Within r2SCAN, an O atom (bonded to 1 In, 1 Ga and 2 Zn; 3.30 Å from the defect) at an O vacancy (charge 0; the missing O was bonded to 1 In, 2 Ga and 1 Zn; nearest metals Ga at 1.6 Å, In at 2.1 Å, Ga at 2.2 Å, Zn at 2.5 Å and Ga at 2.9 Å) in low-density a-InGaZnO4 model with ρ = 4.75 g·cm⁻³ (remark: such values missed their lab check; a learned potential made the glass) is found to have a quadrupole coupling C_Q of ¹⁷O of 2.45 MHz and a field-gradient asymmetry η of 0.48.
Within PBE0-D3(BJ)//ωB97X-D3(BJ), the gas-phase dissociative electron attachment e⁻ + GeCl2(NMe2) → GeCl(NMe2) + Cl⁻ (remark: not checked against measurements) is found to have a thermochemical threshold energy at 0 K of -1.42 eV.
initially bare Mo(100), after adsorbing 5.1 F per nm² (0.79 nm² cell) was studied in r2SCAN+rVV10 (remark: r2SCAN+rVV10's magnetism here may be an artefact; this method missed its lab check on level shifts), where its work function equals 4.69 eV and its change in work function from the unmodified surface equals 0.54 eV.
Within PBEsol ΔSCF on r2SCAN+rVV10 geometries, a Br atom (bonded to 2 Ru of the surface) of reacted SiBr4 (split into BrSi (on Ru), 2 × Br (on Al and Ru) and Br (on Ru)) on pristine RuAl(110) (at a coverage of 1.00/nm²) (remark: its lab check passed, but had no case like this; other products may be lower) is found to have a core-level Br 3d5/2 binding energy (from the Fermi level, calibrated to one measured line) of 69.04 eV.
Within scalar-relativistic Hartree-Fock, a pair of neutral Kr and Tc atoms in vacuum (lowest-energy spin-unrestricted solution found) (remark: unlike r2SCAN's) is found to have a net number of unpaired spins (1 Å apart) of 1, a net number of unpaired spins (1.2 Å apart) of 3, a net number of unpaired spins (1.8 Å apart) of 5 and a net number of unpaired spins (2 Å apart) of 5.
Within DD-PBE0, H interstitial in amorphous In-Ga-Zn-O (In:Ga:Zn = 1:3:2) (168-atom cell, configuration 7, Fermi energy at the conduction band edge, ½H2 reference) (remark: a learned potential made the glass; the activation energy is too high, to judge by measurements) is found to have a lowest formation energy plus long-range migration barrier (charge +1) of 1.17 eV.
Within DD-PBE0 on r2SCAN geometries, an extra La atom in amorphous Si3N4 (charge +1, mean over cells) (remark: not checked against measurements; a learned potential made the glass; the guest binds to a flaw of the glass in some cells; a lower path may be missing; an electronic state is unsure) is found to have a barrier to migrate 10 Å from its lowest site of 6.98 eV.
An O atom (bonded to 2 Si at 1.64 to 1.65 Å with an angle of 141°; 4.1 Å from the defect's centre; 0.1 Å into the Si from the interface) at a Si dangling bond (backed by three Si) (charge 0; spin moment 1 μB; 0.7 Å into the Si from the interface) in a stack of HfSiO4/Si(001) interface was studied in HSE06 (remark: one small model of the interface), where its intrinsic-atomic-orbital (IAO) charge of O (ground state) equals -0.90 e.